TiC(100)-supported Ir_3 cluster (bare support), no reaction with the surface; DFT-PBEsol (remark: the same calculation in r2SCAN+rVV10 missed its lab check); energy of the heaped or upright form less the flat-lying form: 1.91 eV
Cl-substituted β-Ga2O3 (C2/m, Cl on O sites, Cl/(Cl+O) = 2.78 at.%, 1.6×10²¹ cm⁻³), neutral dopant in a periodic supercell, site coordinated by 3 Ga (1 tetrahedral), undoped r2SCAN lattice parameters, C_s site symmetry, without SOC; HSE06 on r2SCAN geometries (remark: this method missed its lab check); computed ΔE_g (undoped host, same electron density, jellium background): -0.168 eV; optical band gap widening (undoped host, same electron concentration, jellium background): 1.290 eV; conductivity effective mass of the undoped host with an equal electron concentration in jellium: 0.450 m0; intraband plasma frequency of the pure host at equal electron doping with a homogeneous neutralizing background: 2.20 eV